First-principles data

Crystal, Case, Functional, Remark, Highest zone-center phonon frequency [cm⁻¹]
cubic Pt3Al, +1.6% (110) biaxial strain, hybrid DFT (HSE06), without LO-TO splitting, 211